First-principles data

compound, space group, theory, result, experiment
Li2NiMoO4, "P-1, triclinic", r2SCAN+U, D_calc 5.13 g/cm3; energy relative to competing phases 54 meV/atom, -
Sc5NiTl3, "P6_3/mcm, hexagonal", DFT (r2SCAN), D_calc 7.52 g/cm3; energy relative to competing phases -1 meV/atom; energy of cohesion 3.85 eV atom⁻¹; DOS(EF) 0.81 per eV per atom, -
KCaN, "P4/nmm, tetragonal", DFT (r2SCAN), D_calc 2.48 g/cm3; energy relative to competing phases 207 meV/atom; energy of cohesion 2.94 eV atom⁻¹, -
Rb3Au3As2, "R-3m, rhombohedral", DFT (r2SCAN), D_calc 6.81 g/cm3; energy of cohesion 2.86 eV atom⁻¹, -
rhombohedral perovskite potassium niobate, -, DFT (r2SCAN), D_calc 4.59 g/cm3; energy relative to competing phases -65 meV/atom; energy of cohesion 5.94 eV atom⁻¹, "KNbO3 (distorted perovskite, Amm2): density = 4.62 g/cm³"
NaCeSe2, "R-3m, rhombohedral", DFT (PBE), D_calc 4.72 g/cm3; energy relative to competing phases -69 meV/atom; energy of cohesion 4.32 eV atom⁻¹, -
YTa2Nb2N5, R-3m, DFT (PBE), D_calc 10.33 g/cm3; energy relative to competing phases 51 meV/atom; energy of cohesion 7.30 eV atom⁻¹; DOS(EF) 0.09 per eV per atom, -
BiScO3 (bismuth scandate), "R3c, rhombohedral", r2SCAN+rVV10, D_calc 7.41 g/cm3; energy relative to competing phases 20 meV/atom; energy of cohesion 5.65 eV atom⁻¹, -